Simulation summary

Co$_{3}$Ni$_{2}$Te$_{3}$O$_{16}$ (Cm, no. 8)
functional: r2SCAN+U
bulk modulus B$_{0}$: 111 GPa

CsBr3 (Pnma)
functional: r2SCAN+rVV10
bulk modulus B$_{0}$: 12 GPa

Zr-Ag-Au compound Zr$_{2}$AgAu$_{2}$ (P4/mbm, no. 127)
functional: DFT-r2SCAN
bulk modulus B$_{0}$: 137 GPa

Sr-Zr-Bi compound SrZrBi$_{2}$ (R$\bar{3}$m, no. 166)
functional: r2SCAN+rVV10
bulk modulus B$_{0}$: 52 GPa

C$_{13}$H$_{14}$Cl$_{2}$SiZr (P$\bar{1}$, no. 2)
functional: r2SCAN+rVV10
bulk modulus B$_{0}$: 13 GPa

Rb$_{3}$Mo$_{2}$Br$_{9}$ (rubidium molybdenum bromide) (P6$_{3}$/mmc, no. 194)
functional: r2SCAN+U+rVV10
bulk modulus B$_{0}$: 16 GPa

chalcopyrite zinc germanium diarsenide
functional: DFT-r2SCAN
bulk modulus B$_{0}$: 70 GPa

La$_{4}$Al$_{6}$O$_{15}$ (lanthanum aluminum oxide) (C2/c, no. 15)
functional: DFT-r2SCAN
bulk modulus B$_{0}$: 87 GPa

InSn$_{2}$Sb (indium tin antimonide) (I$\bar{4}$2d, no. 122)
functional: r2SCAN+rVV10
bulk modulus B$_{0}$: 42 GPa

Sc-Au-In compound Sc$_{4}$Au$_{2}$In$_{5}$ (P2/m, no. 10)
functional: DFT-r2SCAN
bulk modulus B$_{0}$: 78 GPa

La$_{2}$Ni$_{3}$Ge (lanthanum nickel germanide) (P$\bar{6}$m2, no. 187)
functional: DFT-r2SCAN
bulk modulus B$_{0}$: 92 GPa

Al$_{2}$Ti$_{5}$C$_{2}$N (R$\bar{3}$m, no. 166)
functional: DFT-r2SCAN
bulk modulus B$_{0}$: 166 GPa